r²SCAN run on Hf2PtCu3 intermetallic [P4mm, #99] finished: net μ_spin (SOC) = 0.21 μB per formula unit